Computed values

[r²SCAN] trimolybdenum silicide in Pm-3n, point defect Co_Si, Δμi ≤ 0 and vacancy E_f ≥ 0 as the only bounds on the rich limits, no limits from other compounds (remark: not checked against measurements): solution energy (Mo-rich, Co from bulk Co) = 0.36 eV, solution energy (Si-rich, Co from bulk Co) = 1.68 eV
[optB86b-vdW on r2SCAN geometries] Ti2AlC in P63/mmc, Sn on Ti's site (remark: not checked against measurements): solution energy (against bulk Sn and bulk Ti) = 3.43 eV
[r²SCAN] tantalum disilicide in P6222, point defect Zr_Si, Δμi ≤ 0 and vacancy E_f ≥ 0 as the only bounds on the rich limits, no limits from other compounds (remark: not checked against measurements): solution energy (Ta-rich, Zr from bulk Zr) = 1.34 eV, solution energy (Si-rich, Zr from bulk Zr) = 2.03 eV
[r²SCAN] an extra Si atom in amorphous Mo2C, relaxed from the largest voids, mean over sites (remark: not checked against measurements; a learned potential made the glass): solution energy (against bulk Si) = 0.51 eV
[RPBE on r2SCAN geometries] tantalum nitride in P-62m, point defect Be_i (remark: not checked against measurements; may not be converged with the cell's size): solution energy (against bulk Be) = 4.64 eV
[RPBE on r2SCAN geometries] interstitially incorporated B in amorphous Ru72B28, largest-void insertion with ionic relaxation, mean of the per-site values (remark: not checked against measurements; a learned potential made the glass): solution energy (against bulk B) = -0.67 eV, solution energy at the easiest hop's saddle (against bulk B) = 0.31 eV
[r²SCAN] hafnium carbide in Fm-3m, B bound to the Hf vacancy, B in 4-fold C coordination, displaced host C, vacancy-formation cost included, B sourced from B2H6 → H2 release, removed Hf to elemental Hf (remark: not checked against measurements): solution energy (without zero-point energy) = 7.32 eV, solution energy (with zero-point energy) = 6.98 eV
[r²SCAN] Al in #225, bismuth on a lattice site (remark: not checked against measurements): solution energy (against bulk Bi) = 2.17 eV
[r²SCAN] tungsten mononitride in Pm-3m, Cl bound to the N vacancy, Cl with 4 W and 8 N neighbors, incl. vacancy formation, μ_Cl from HCl with H2 released, μ_N from pure N (remark: not checked against measurements): solution energy (without zero-point energy) = 3.93 eV, solution energy (with zero-point energy) = 3.95 eV
[PBEsol on r2SCAN geometries] ZrSi2 in Cmcm, La on Zr's site (remark: not checked against measurements): solution energy (against bulk La and bulk Zr) = 1.90 eV
[DD-PBE0 on r2SCAN geometries] interstitially incorporated Co in amorphous GeS2, net charge -1, Fermi energy at midgap, cell average over ground-state sites (remark: not checked against measurements; a learned potential made the glass; the guest binds to a flaw of the glass in some cells): solution energy (against a free Co atom) = -3.85 eV
[optB86b-vdW on r2SCAN geometries] TiSi2 in Fddd, interstitial Cr (remark: not checked against measurements): solution energy (against bulk Cr) = 2.66 eV
[r²SCAN] pentatitanium trisilicide in P63/mcm, point defect Bi_Ti, most stable of the symmetry-inequivalent sites, chemical-potential limits from the pure elements or the onset of spontaneous vacancies, other compounds neglected (remark: not checked against measurements): solution energy (Ti-rich, Bi from bulk Bi) = 3.65 eV, solution energy (Si-rich, Bi from bulk Bi) = 2.35 eV
[PBEsol on r2SCAN geometries] NbN in P-6m2, Au on Nb's site (remark: not checked against measurements): solution energy (against bulk Au and bulk Nb) = 5.38 eV
[r2SCAN+rVV10 on rescaled r2SCAN geometries] AlNTi2 in P63/mmc, C bound to the Ti vacancy, C surrounded by 3 Al and 3 Ti, including the cost of creating the vacancy, relative to C in diamond and pure elemental Ti (remark: not checked against measurements; a site further from the vacancy may bind it more): solution energy (without zero-point energy) = 4.82 eV
[optB86b-vdW on r2SCAN geometries] TaB2 in P6/mmm, Mo on Ta's site (remark: not checked against measurements): solution energy (against bulk Mo and bulk Ta) = 1.13 eV
[r2SCAN+rVV10] GeSe2 (amorphous), one NH3 molecule, most favorable site in one cell, center to nearest glass atom 1.65 Å before insertion, shortest contact after insertion 2.00 Å for N–Ge (remark: not checked against measurements; a learned potential made the glass; bonds of the glass change): solution energy (from the free gas, negative if bound) = -0.61 eV, zero-point correction to the solution energy = 0.12 eV
[RPBE on r2SCAN geometries] rhenium in P63/mmc, point defect Ir_Re (remark: not checked against measurements): solution energy (against bulk Ir) = -0.79 eV
[r²SCAN] an extra Rh atom in amorphous SiBCN with 8% H, charge -1, Fermi level at mid-gap, mean over cells' lowest sites (remark: not checked against measurements; the glass is a bond-switching model; the guest binds to a flaw of the glass in some cells; the glass settled further in some cells): solution energy (against bulk Rh) = 0.22 eV, solution energy (against a free Rh atom) = -5.19 eV
[r2SCAN+rVV10 on rescaled r2SCAN geometries] vanadium carbide in Fm-3m, point defect F_i, energetically most favorable site, F dislodges C and takes its place, 6 V and 4 C around F, host C moved off regular sites, for HF decomposing to dissolved F and free H2 (remark: not checked against measurements; run without spin, though r2SCAN would give the crystal moments): solution energy (without zero-point energy) = 2.73 eV, solution energy (with zero-point energy from r2SCAN) = 2.67 eV
[PBEsol on r2SCAN geometries] trinickel silicide in Pm-3m, point defect La_Si, Δμi ≤ 0 and vacancy E_f ≥ 0 as the only bounds on the rich limits, no limits from other compounds (remark: not checked against measurements): solution energy (Ni-rich, La from bulk La) = 1.29 eV, solution energy (Si-rich, La from bulk La) = 3.41 eV
[optB86b-vdW on r2SCAN geometries] niobium disilicide in P6222, point defect Ru_i (remark: not checked against measurements): solution energy (against bulk Ru) = 2.43 eV
[optB86b-vdW on r2SCAN geometries] titanium monosilicide in Pnma, point defect Co_Si, Δμi ≤ 0 and vacancy E_f ≥ 0 as the only bounds on the rich limits, no limits from other compounds (remark: not checked against measurements): solution energy (Ti-rich, Co from bulk Co) = -0.46 eV, solution energy (Si-rich, Co from bulk Co) = 1.09 eV
[PBEsol on r2SCAN geometries] iridium monosilicide in Pnma, point defect Co_Si, Δμi ≤ 0 and vacancy E_f ≥ 0 as the only bounds on the rich limits, no limits from other compounds (remark: not checked against measurements): solution energy (Ir-rich, Co from bulk Co) = 1.67 eV, solution energy (Si-rich, Co from bulk Co) = 3.13 eV
[RPBE on rescaled r2SCAN geometries] nickel disilicide in Fm-3m, C bound to the Si vacancy, C adjacent to 4 Si, after one lattice Ni hops into the Si vacancy, counting the cost of creating the vacancy, CH4 as C source with H2 evolved, pure Si as sink for the removed atom (remark: not checked against measurements): solution energy (without zero-point energy) = 4.42 eV, solution energy (with zero-point energy from r2SCAN) = 3.89 eV
[PBEsol on r2SCAN geometries] N5Ta4 in I4/m, point defect Ga_N, most stable of the symmetry-inequivalent sites, chemical-potential limits from the pure elements or the onset of spontaneous vacancies, other compounds neglected (remark: not checked against measurements): solution energy (Ta-rich, Ga from bulk Ga) = 2.47 eV, solution energy (N-rich, Ga from bulk Ga) = 4.73 eV
[PBEsol on r2SCAN geometries] titanium nitride in Fm-3m, point defect Cd_N (remark: not checked against measurements): solution energy (against bulk Cd and N2) = 10.06 eV
[r2SCAN+rVV10 on rescaled r2SCAN geometries] CNTi2 in I41/amd, point defect F_i, most stable site, F takes a site of N and pushes that atom out, F next to 6 Ti and 2 C and 1 N, one N atom moved from its own site to a site of C, host C displaced off the lattice sites, F taken from F2 gas (remark: not checked against measurements; the lowest interstitial has a host atom off its site, which may take a high barrier to reach; in the undisturbed crystal it would dissolve less, bind to vacancies much more strongly and perhaps move faster): solution energy (without zero-point energy) = 1.07 eV, solution energy (with zero-point energy from r2SCAN) = 1.10 eV
[optB86b-vdW on r2SCAN geometries] WC in P-6m2, Os on W's site (remark: not checked against measurements): solution energy (against bulk Os and bulk W) = 1.10 eV
[RPBE on r2SCAN geometries] dimolybdenum carbide in Pbcn, point defect Ga_C, Δμi ≤ 0 and vacancy E_f ≥ 0 as the only bounds on the rich limits, no limits from other compounds (remark: not checked against measurements): solution energy (Mo-rich, Ga from bulk Ga) = 4.02 eV, solution energy (C-rich, Ga from bulk Ga) = 4.57 eV
[optB86b-vdW on r2SCAN geometries] iridium oxide in P42/mnm, point defect Sb_i (remark: not checked against measurements; it pushes an atom of Ir off its site): solution energy (against bulk Sb) = 5.14 eV
[r2SCAN+rVV10 on rescaled r2SCAN geometries] zirconium nitride in Fm-3m, B bound to the N vacancy, vacancy creation plus B insertion beside 6 Zr, B2H6 dissociating to supply B and give off H2, removed N at the pure element's chemical potential (remark: not checked against measurements): solution energy (without zero-point energy) = 2.42 eV, solution energy (with zero-point energy from r2SCAN) = 2.10 eV